Computed values

ωB97X-D3(BJ) run on gas-phase insertion SiH(N(CH3)2)3 + GeH2 → CH3N(CH3)Si(GeH3)(N(CH3)2)N(CH3)CH3 finished: Hirshfeld (stockholder) charge of silicon in the product = 0.36 e, Hirshfeld (stockholder) charge of germanium in the product = 0.12 e